cubic In1 Se4 Zr3 in Pm-3m, No. 221; PBEsol; bulk modulus B0: 99 GPa